DFT results

Task: estimate the r²SCAN result for an O atom (bonded to 1 In, 1 Ga and 1 Zn; 2.78 Å from the defect) at an O vacancy (charge +2; the missing O was bonded to 2 In, 1 Ga and 1 Zn; nearest metals Zn at 2.0 Å, In at 2.4 Å, Ga at 2.6 Å, In at 2.8 Å and Zn at 3.2 Å) in amorphous InGaZnO4 (cooled at 3 K/ps) (remark: such values missed their lab check; a learned potential made the glass).
Answer: C_Q(¹⁷O) 4.22 MHz and quadrupolar asymmetry 0.29